At the r2SCAN+U+rVV10 level, V(C4O4)(OH)·3H2O (space group #2) shows a vanadium 3d occupation number per atom of 3.1, an occupied V 3d band centre relative to the VBM of -2.29 eV, a hydrogen 1s occupation number per atom of 0.4, an occupied H 1s band centre relative to the VBM of -8.53 eV, a carbon 2p occupation number per atom of 2.2 and an occupied C 2p band centre relative to the VBM of -6.41 eV.
At the DFT-r2SCAN level, AgKPb2 (space group #63) shows an EFG Vzz (K) of -0.96 ×10²¹ V/m², a quadrupole asymmetry parameter for potassium of 0.46, a magnitude of e²qQ/h at the K site of 1.39 MHz, a highest ν_NQR(K) of 0.721 MHz, an EFG Vzz (Ag) of 7.45 ×10²¹ V/m² and a quadrupole asymmetry parameter for silver of 0.43.
According to r2SCAN+U, Cs4F10Ni3 (space group #64) has a spacing between the uppermost valence band and the next one of like spin of 0.01 eV.
According to r2SCAN+U, CoP2O7 (space group P-1) has an electron effective mass along a of 4.4 m0.
At the DFT-r2SCAN level, S2SbTi (space group #166) shows a reflectance at 450 nm of 48 %, a reflectance at 550 nm of 52 %, a reflectance at 633 nm of 52 % and a reflectance at 650 nm of 52 %.
At the DFT-r2SCAN level, the 121Sb Mössbauer spectrum of La2Pd6SbP (space group Pmmn) shows a Sb Mössbauer shift δ (w.r.t. InSb) of 2.49 mm/s, a Sb quadrupole coupling constant of 2.77 mm/s, an EFG Vzz (Sb) of 6.32 ×10²¹ V/m² and a quadrupole asymmetry parameter for antimony of 0.98.
According to DFT-r2SCAN, HfSb (space group #63) has a mean Bader charge on hafnium atoms of 1.24 e and a mean Bader charge on antimony atoms of -1.24 e.
According to DFT-r2SCAN, As4La3Rh4 (space group #71) has a lanthanum 5d occupation number per atom of 2.1, an EF-referenced center of mass of the occupied La 5d partial DOS of -2.80 eV, a lanthanum 4f occupation number per atom of 0.2, an EF-referenced center of mass of the occupied La 4f partial DOS of -1.88 eV, a rhodium 4d occupation number per atom of 8.3 and an EF-referenced center of mass of the occupied Rh 4d partial DOS of -2.70 eV.
At the DFT-r2SCAN level, Fe9HfW2 (space group #166) shows a DOS(EF) (with SOC) of 0.62 per eV per atom and a cohesion energy calculated with SO coupling of 5.15 eV/atom.
At the DFT-r2SCAN level, Ir7Sc4Si6 (space group #229) shows an average Bader volume per Sc atom of 9.8 Å3, an average Bader volume per Ir atom of 20.3 Å3 and an average Bader volume per Si atom of 12.9 Å3.
According to DFT-r2SCAN, Ga4Ir3RhY2 (space group #115) has a real part of the dielectric function at 633 nm of -2.2 and an imaginary dielectric function ε2(633 nm) of 21.
At the DFT-HSE06 level, Bi2Pb3Se6 (space group #166) shows a calculated band gap of 0.87 eV.
According to DFT-r2SCAN, Co3IrNi4 (space group #12) has a cobalt 3d occupation number per atom of 7.7, an EF-referenced center of mass of the occupied Co 3d partial DOS of -2.87 eV, a nickel 3d occupation number per atom of 8.8, an EF-referenced center of mass of the occupied Ni 3d partial DOS of -2.35 eV, an iridium 5d occupation number per atom of 8.0 and an EF-referenced center of mass of the occupied Ir 5d partial DOS of -3.90 eV.
At the r2SCAN+rVV10 level, AsSbSr4 (space group #123) shows a mean Bader charge on strontium atoms of 1.26 e, a mean Bader charge on antimony atoms of -2.54 e and a mean Bader charge on arsenic atoms of -2.48 e.
At the r2SCAN+U level, K2NiPuO6 (space group I4/mmm) shows an average Bader volume per K atom of 16.0 Å3, an average Bader volume per Ni atom of 8.1 Å3, an average Bader volume per Pu atom of 12.7 Å3 and an average Bader volume per O atom of 12.7 Å3.
According to DFT-r2SCAN, niobyl phosphate (space group #62) has a niobium 4d occupation number per atom of 2.5, an occupied Nb 4d band centre relative to the VBM of -3.71 eV, a phosphorus 3p occupation number per atom of 1.0, an occupied P 3p band centre relative to the VBM of -5.26 eV, an oxygen 2p occupation number per atom of 4.9 and an occupied O 2p band centre relative to the VBM of -2.66 eV.